Computed values

β-silicon nitride, C(N)–O(i) pair, charge +2, spin 1/2, on the N site with 3 Si at a mean 1.73 Å, about C1 symmetry, nucleus: O with 1 C at 1.38 Å and 2 Si at 1.78 to 1.81 Å, part of the defect, 1.38 Å from the atom with the most spin
functional: DFT-HSE06
isotropic ¹⁷O hyperfine coupling a: -6.13 MHz
axial ¹⁷O hyperfine coupling b (A∥ = a + 2b): -9.41 MHz
quadrupole coupling eQVzz/h of ¹⁷O: 9.31 MHz
field-gradient asymmetry η: 0.38
net spin on the atom (in its Voronoi cell): 0.049 electrons
net s spin on the atom (in its PAW sphere): 0.001 electrons

gas-phase reaction HfCp2(OiPr)2 → HfCp2H(OiPr) + Me2CO
functional: transition-state theory on PBE0-D3(BJ)
remark: not checked against measurements
log10 of the high-pressure rate constant in s⁻¹ (200 °C): -10.1
log10 of the high-pressure rate constant in s⁻¹ (300 °C): -6.0
log10 of the high-pressure rate constant in s⁻¹ (400 °C): -3.1

interstitial H in amorphous In-Ga-Zn oxide (In:Ga:Zn = 10:1:1), charge +1, as a hydroxyl whose O is bonded to In at 2.29 Å, In at 2.34 Å, In at 2.43 Å, with the next O 2.41 Å from H
functional: DFT-r2SCAN
remark: a learned potential made the glass; this method's wavenumbers just missed their lab check
harmonic O-H stretch wavenumber: 3600 cm-1
O-H bond length: 0.974 Å
Bader charge of H: 0.57 e

tetragonal (P42/nmc) HfO2 with Y on 12.5% of the cation sites and compensating vacancies on 3.12% of the O sites, with the dopants filling adjacent cation planes in turn, normal to the polar phase's a axis, no applied stress or strain, modeled with a Hf28Y4O62 cell
functional: HSE06 on r²SCAN+rVV10 geometries
remark: not checked against measurements; the tetragonal cell is distorted, and is tetragonal only on average
calculated band gap (counting any defect levels): 5.98 eV

Cu (Fm-3m), under a constant hydrostatic pressure of 4 GPa, in tension along [111], other stresses relaxed, stress and strain counted from the hydrostatic state
functional: DFT-r2SCAN
remark: past the first instability in r2SCAN
transverse strain (perpendicular to the load and to [1-10], at 12.5% tensile strain): -2.2 %
transverse strain (perpendicular to the load and to [1-10], at 15% tensile strain): -2.5 %
transverse strain (perpendicular to the load and to [1-10], at 17.5% tensile strain): -2.7 %
transverse strain (perpendicular to the load and to [1-10], at 18.1% tensile strain): -2.8 %
transverse strain (perpendicular to the load and to [1-10], at 18.8% tensile strain): -2.8 %
transverse strain (perpendicular to the load and to [1-10], at 20% tensile strain): -2.9 %

methylated a-SiO2 (SiOCH model) with 2.8 Si-CH3 and 1.4 OH per nm², reaction OH* + EtSH → SEt* + H2O (EtSH = ethanethiol), cell footprint 1.45 nm²
functional: r²SCAN+rVV10
remark: not checked against measurements; one patch of a glass that a learned potential made; the slab may have a lower form
reaction energy (from the separated reactants to the adsorbed products): 0.02 eV
reaction energy (from the separated reactants to the separated products): 0.39 eV
desorption energy of the gaseous product: 0.36 eV

the rock-salt TiC(001) / bcc Mo(110) junction, listed from the bottom up, matched at 5:7 surface cells, strained by up to 1.5%, each crystal's close-packed rows turned from the last one's by 9°
functional: PBEsol + Landauer transport
remark: the same calculation in r2SCAN missed its lab check on sharp joins of pure metals; an idealized interface
specific resistance: 6.29 fΩ m²
mean electron reflection probability (incident from the lower TiC): 59.5 %
mean electron reflection probability (incident from the upper Mo): 90.3 %
Landauer conductance per area: 0.1191 ×10¹⁵ S/m²

hydroxylated (0001) surface of α-Al2O3 with a bridging OH density of 15.3 nm⁻², reaction O-H* + HfCl4 → O-HfCl3* + HCl (first ligand exchange), cell cross-section 1.37 nm² parallel to the surface
functional: rev-vdW-DF2//r²SCAN+rVV10
remark: r2SCAN+rVV10 missed its lab check on barriers; other bonds change too
reverse barrier (from the adsorbed products): 0.88 eV

LuIr3B2 (P6/mmm), r2SCAN structure
functional: PBEsol + Boltzmann transport with a constant relaxation time
remark: the same calculation in r2SCAN missed its lab check on Hall coefficients for a constant mean free path; the mean Hall coefficient's sign depends on the scattering that is assumed; so anisotropic that a polycrystal's value can lie far from the mean
ordinary weak-field Hall coefficient at 295 K (negative if electron-like) (field along a): 2.46 ×10⁻¹⁰ m³/C
ordinary weak-field Hall coefficient at 295 K (negative if electron-like) (field along c): -6.76 ×10⁻¹⁰ m³/C
ordinary weak-field Hall coefficient at 295 K (negative if electron-like) (averaged over directions): -0.612 ×10⁻¹⁰ m³/C

Ca on free-standing graphene with a quadruple vacancy formed by removing one C and its three nearest neighbours
functional: rev-vdW-DF2 on r²SCAN+rVV10 geometries
remark: not checked against measurements; leaving the opening costs more
barrier to pass through the sheet from where it lands: 0.82 eV

gas-phase reaction P(OiPr)3 → P(OH)(OiPr)2 + propene
functional: ωB97M-V//PBE0-D3(BJ)
remark: not checked against measurements
activation enthalpy at 298 K (one step): 236.9 kJ/mol
Gibbs energy of activation at 298 K and 1 bar (one step): 234 kJ/mol
Gibbs energy of activation at 500 K and 1 bar (one step): 232 kJ/mol
Gibbs energy of activation at 700 K and 1 bar (one step): 230 kJ/mol

solid Ru(C5H4F)2 (C5H4F has SMILES Fc1cc[cH-]c1), molecular crystal, SG P21/c, 4 f.u./primitive cell, hypothetical packing modeled on the Fe analog
functional: rev-vdW-DF2
mean Ru-C bond length: 2.186 Å
shortest intermolecular F-H contact: 2.54 Å
shortest intermolecular C-H contact: 2.88 Å
shortest intermolecular C-C contact: 3.46 Å
shortest intermolecular Ru-C contact: 4.11 Å

La2Ni5C3 (P4/mbm, #127), at the r2SCAN equilibrium geometry
functional: r²SCAN + spin-orbit coupling
ballistic conductance per area (across the (001) plane): 0.0877 ×10¹⁵ S/m²
ballistic conductance per area (across the (100) plane): 0.0864 ×10¹⁵ S/m²
ballistic conductance per area (across the (110) plane): 0.0812 ×10¹⁵ S/m²
ballistic conductance per area (across the (101) plane): 0.0902 ×10¹⁵ S/m²
ballistic conductance per area (across the (111) plane): 0.0903 ×10¹⁵ S/m²

gas-phase reaction C6H5NH2 + SiF(OSiH3)3 → HF + Si(OSiH3)3(NHC6H5), second reactant: a molecular model of a fluoride; surface modeled: silica
functional: ωB97X-D3(BJ)
activation entropy at 298 K and 1 bar (from separated reactants, singlet path): -225.7 J/(mol K)
zero-point contribution to the activation enthalpy (from separated reactants, singlet path): 8.1 kJ/mol

gaseous Hf(SiMe3)(OMe)3, name: trimethoxo(trimethylsilyl)hafnium
functional: ωB97M-V//ωB97X-D3(BJ)
remark: the ion is at best metastable
Hf 5d share of the extra electron's orbital in the relaxed anion: 55 %
Hf 6s share of the extra electron's orbital in the relaxed anion: 17 %
Si 3p share of the extra electron's orbital in the relaxed anion: 5 %
share of the extra electron's orbital in the relaxed anion that lies outside the free atoms' occupied shells: 11 %
root-mean-square radius of the extra electron's orbital in the relaxed anion: 2.2 Å

Cl/Si(001)-(2×1) with ε∥ = +3.0%, reaction SiH4(g) + Cl* → H* + SiH3Cl(g) (exchange with a surface group; the two bonds swap partners) at a surface Si atom, cell cross-section 2.51 nm² parallel to the surface
functional: transition-state theory on HSE06-D3(BJ)//r²SCAN+rVV10
remark: not checked against measurements
log10 of the rate of crossing the barrier in s⁻¹ (from the gas at 1 Torr, per free site, 400 °C): -7.0
log10 of the rate of crossing the barrier in s⁻¹ (from the gas at 1 Torr, per free site, 600 °C): -4.6
log10 of the rate of crossing the barrier in s⁻¹ (from the gas at 1 Torr, per free site, 800 °C): -3.1
log10 of the rate of crossing the barrier in s⁻¹ (from the gas at 1 Torr, per free site, 1000 °C): -2.0

Si2ON2 (Cmc21), Zr on Si's site
functional: DD-RSH-CAM
remark: the carriers may be the host's own; a charge may not be stable
lowest stable charge: -3 e

the gas-phase dissociative electron attachment e⁻ + PHBr → PH⁻ + Br
functional: B2GP-PLYP-D3(BJ)//ωB97X-D3(BJ)
remark: not checked against measurements
thermochemical threshold energy at 0 K: 1.77 eV

zinc oxide, Cu(Zn)–V(Zn) pair, charge +1, spin 2, about C1 symmetry, nucleus: Zn with 4 O at 1.94 to 2.01 Å, 4.55 Å from the atom with the most spin
functional: r²SCAN on HSE06 geometries
remark: the ground state is unsure; sensitive to the k-mesh
quadrupole coupling eQVzz/h of ⁶⁷Zn: 13.9 MHz
net spin on the atom (in its Voronoi cell): 0.013 electrons

bare Ru(0001), N atom (in C6H14N; bonded to 2 C, and to Ru of the surface) of the adsorbed product of the step SiH3(NiPr2) → SiH3* + NiPr2*, coverage 0.99 per nm²
functional: r²SCAN+rVV10
remark: the product may have lower forms
bond length N-C: 1.47 Å
bond length N-Ru (to the surface): 1.98 Å
height above the adsorbate-free surface's top heavy atom: 2.1 Å

polar orthorhombic (Pca21) HfO2, (001) film, +3% biaxial strain, homogeneous switching with exchange of the polar and spacer layers
functional: r²SCAN+rVV10
mean travel of the anions relative to the cations: 0.493 Å
effective charge of an anion over its travel: -1.81 e

amorphous indium gallium zinc oxide with an atomic ratio of In:Ga:Zn = 1:3:2, O atom (bonded to 3 Ga; 2.95 Å from the defect) at an O vacancy (charge 0; the missing O was bonded to 1 Ga and 3 Zn; nearest metals Zn at 1.4 Å, Ga at 1.6 Å, Zn at 2.0 Å, Zn at 2.0 Å and Ga at 3.1 Å)
functional: HSE06 on r²SCAN geometries
remark: such values missed their lab check; a learned potential made the glass
quadrupole coupling C_Q of ¹⁷O: 4.64 MHz

tetragonal strontium titanate, F(O) center, charge +1, on the O site with 2 Ti at 1.96 Å and 4 Sr at 2.67 to 2.85 Å, atom: O with 2 Ti at 1.81 to 2.02 Å and 4 Sr at 2.68 to 2.91 Å, 3.9 Å from the defect
functional: HSE06 ΔSCF on r²SCAN geometries
remark: such values missed their lab check
core-level O 1s binding-energy shift (relative to the same site in the perfect crystal): 0.52 eV
core-level O 1s binding-energy shift (relative to the mean over O's sites in the perfect crystal): 0.51 eV

SiH2F-H oxidation at the Si-H bond (oxidant: H2O2, solvent: water), multistep oxidation in 1 M etchant with 3 extra explicit solvent waters
functional: PBE0-D3(BJ)/SMD//B3LYP-D4
remark: this method missed its lab check; the change with temperature is unreliable
log10 of the Eyring rate per bond in s⁻¹ (80 °C, 1 mol/L of etchant): -1.2

surface reaction CoH(PF3)3_ads → CoH(PF3)2_ads + PF3_ads on CoSi2(111), Si termination
functional: r²SCAN+rVV10//rev-vdW-DF2
remark: this method puts whole depositions too far uphill
reaction energy (each species adsorbed separately): -1.37 eV

Mo(110) (clean surface), reaction IMe → C5H7N2* + H* (by C-H scission; IMe = 1,3-dimethylimidazol-2-ylidene), cell footprint 1.12 nm²
functional: rev-vdW-DF2//r²SCAN+rVV10
remark: not checked against measurements
reaction energy (from the separated reactants to the adsorbed products, with the surface annealed): -3.69 eV

aqueous cleavage of the Si-Si bond of Si(OH)-Si across the dimer of a nine-atom cage cut from Si(100) and capped with H (a cluster model of silicon) by water, microsolvated by 3 additional waters, in pure water, direct adduct-free channel
functional: LC-ωPBE-D3(BJ)/SMD//B3LYP-D4
remark: this method missed its lab check; a lower path may exist
Gibbs energy barrier at 25 °C (largest rise from the reactants or any minimum reached first): 85.6 kJ/mol
log10 of the Eyring rate per bond in s⁻¹ (25 °C, in pure water): -2.2

gas-phase dissociation Mn(MeCp)(CO)⁺ → Mn(CO) + MeCp⁺
functional: ωB97M-V//ωB97X-D3(BJ)
remark: not checked against measurements; a ground state's spin is unsure; a ligand is only loosely held, with no true bond
dissociation energy at 0 K: 4.73 eV

freestanding ZrO2 membrane with (100) faces and 6 cation layers, derived from the monoclinic P21/c polymorph, surface loading of 4 H2O for every 28 Å² of each face
functional: PBEsol on r²SCAN+rVV10 geometries
remark: not checked against measurements; some molecules are loosely bound and turn easily; sensitive to the arrangement of H
magnitude of the difference between its faces' vacuum levels: 0.09 eV

GaN (wurtzite), Zn content 16.7% and Nb content 8.33% of cation sites, fully relaxed, one Ga36Zn8Nb4N48 SQS, uniform switching through the layered hexagonal (P6_3/mmc) structure
functional: DFT (LDA)
remark: the same calculation in r2SCAN+rVV10 missed its lab check; real films switch at far lower fields
intrinsic coercive field from the path's steepest slope (forward): 32.5 MV/cm
intrinsic coercive field from the path's steepest slope (backward): 31.3 MV/cm

the gas-phase dissociation TeHEt⁻ (in loosely held pieces) → TeH⁻ + C2H5
functional: ωB97M-V//ωB97X-D3(BJ)
remark: not checked against measurements
dissociation energy at 0 K: 0.14 eV

InGaZnO4 with an amorphous structure, Ga atom (neighbours O at 1.84, 1.84, 1.86 and 1.88 Å; nearest metal Ga at 2.98 Å; 2.39 Å from the defect) at interstitial H (charge +1; as a hydroxyl; nearest metals Ga at 2.4 Å, Zn at 2.5 Å, Zn at 2.7 Å, Zn at 2.8 Å and Ga at 2.9 Å)
functional: HSE06 ΔSCF on r²SCAN geometries
remark: not checked against measurements; a learned potential made the glass; includes a lasting rearrangement of the glass; without the cell's charged background, about 0.2 eV higher per unit of positive charge
core-level Ga 2p binding-energy shift (relative to its element's mean in the defect-free film): 0.36 eV